tetragonal Ag1 Cu1 Ge1 Te4 Zn1 (space group I4̄, no. 82) was studied in HSE06, where its density of states within about 0.4 eV of the Fermi level equals 0.030 states/eV per atom.
Within PBEsol, VPd4Ni3Ge4 (space group Amm2) is found to have a density of states within about 0.4 eV of the Fermi level of 0.601 states/eV per atom, a spin polarisation near the Fermi level of -0.32 % and a largest spin moment on one atom of 1.146 μB.
Within SOGGA, a silicon-on-platinum substitution (Si_Pt) in fluorite-type platinum dialuminide (on 1 of 8 sublattice sites) is found to have a density of states within about 0.4 eV of the Fermi level of 0.336 states/eV per atom.
Within r2SCAN, a silver-on-copper substitution (Ag_Cu) (site 1 of 3) in orthorhombic Al1 Ca4 Cu3 (space group Pmm2, no. 25) (on 1 of 12 sublattice sites) is found to have a density of states within about 0.4 eV of the Fermi level of 0.627 states/eV per atom.
Within r²SCAN+SOC, a mercury-on-indium substitution (Hg_In) (10-fold site) in hexagonal In3 Zn2 (space group P6₃/mmc, no. 194) (on 1 of 18 sublattice sites) is found to have a density of states within about 0.4 eV of the Fermi level of 0.352 states/eV per atom.
Within PBEsol, a manganese-on-cobalt substitution (Mn_Co) (next to 4 Sc and 4 Zr) in trigonal Co3 Sc2 Zr1 (space group P3̄m1, no. 164) (on 1 of 18 sublattice sites) (remark: doubtful) is found to have a density of states within about 0.4 eV of the Fermi level of 0.645 states/eV per atom and a net spin moment of the cell of 5.285 μB.
Within r2SCAN, orthorhombic Ag3 Cu1 O4 (space group Fmmm, no. 69) is found to have a density of states within about 0.4 eV of the Fermi level of 0.477 states/eV per atom, a shear modulus (Hill average) of 8.95 GPa, a Young's modulus (Hill average) of 26.21 GPa, an energy of mixing from AgO and CuO in the P42/mmc structure of -13.25 meV/atom, a Poisson's ratio (Hill average) of 0.464 and a longitudinal speed of sound in a polycrystal of 4.414 km/s.
Neutral hydrogen in an interstitial position (Hᵢ) in tetragonal Cu1 Hf4 Pd1 (space group P4/mmm, no. 123) (54-atom host supercell) was studied in PBEsol, where its density of states within about 0.4 eV of the Fermi level equals 0.623 states/eV per atom.
Within r2SCAN, a neutral Ni interstitial in MnNi5P (space group P4/mmm) (28-atom cell) (remark: doubtful) is found to have a density of states within about 0.4 eV of the Fermi level of 0.618 states/eV per atom, a spin polarisation near the Fermi level of 9.71 %, a net spin moment of the cell of 17.41 μB and a largest spin moment on one atom of 3.838 μB.
Within LDA, a gallium-on-aluminum substitution (Ga_Al) in cubic Laves phase lanthanum dialuminide (space group Fd3̄m, no. 227) (on 1 of 16 sublattice sites) is found to have a density of states within about 0.4 eV of the Fermi level of 0.641 states/eV per atom.
A neutral vacancy on the nitrogen sublattice (V_N) in triclinic N4 Zn1 Zr8 (space group P1̄, no. 2) (26-atom host supercell) was studied in HSE06, where its density of states within about 0.4 eV of the Fermi level equals 0.469 states/eV per atom.
Within r²SCAN-L, cubic Ca3 N1 Te1 (space group Pm3̄m, no. 221) is found to have a density of states within about 0.4 eV of the Fermi level of 0.401 states/eV per atom.
A neutral germanium antisite on the tin site (Ge_Sn) in tetragonal ordered Sn₀.₄Ge₀.₆ (space group I4₁, no. 80) (30-atom host supercell) was studied in HSE06, where its density of states within about 0.4 eV of the Fermi level equals 0.029 states/eV per atom.
Within optB88-vdW, a neutral vacancy on the tantalum sublattice (V_Ta) (next to 4 Mo and 10 Ta) in tetragonal Mo1 Ta3 (space group P4/nmm, no. 129) (32-atom host supercell) is found to have a density of states within about 0.4 eV of the Fermi level of 1.119 states/eV per atom.
trigonal As2 In3 Sb1 (space group P3̄m1, no. 164) was studied in PBEsol, where its density of states within about 0.4 eV of the Fermi level equals 0.490 states/eV per atom.
A neutral vacancy on the tungsten sublattice (V_W) in tetragonal Fe1 Pd6 W1 (space group P4/mmm, no. 123) (32-atom host supercell) was studied in HSE06, where its density of states within about 0.4 eV of the Fermi level equals 0.297 states/eV per atom, its spin polarisation near the Fermi level equals -15.28 %, its net spin moment of the cell equals 17.93 μB and its largest spin moment on one atom equals 3.927 μB.